First-principles data

Calculations on ordered Sc0.5Al0.5N (C2/m, monoclinic) with DFT (LDA) yield an average distance from Al to its 6 nearest neighbors of 2.076 Å. Calculations on Sc4AlGaN6 (C2/m, monoclinic) with DFT (PBEsol) yield an average distance from Al to its 6 nearest neighbors of 2.117 Å and an average distance from Ga to its 6 nearest neighbors of 2.194 Å. With DFT (PBEsol), we obtain for Na4Ni2AlGaF14 (C2/m) (remark: not the ground state) an average distance from Al to its 6 nearest neighbors of 1.816 Å. With DFT (PBE), we obtain for ordered YSc0.5Al1.5N3 (Pmmm, orthorhombic) an average distance from Al to its 6 nearest neighbors of 2.261 Å.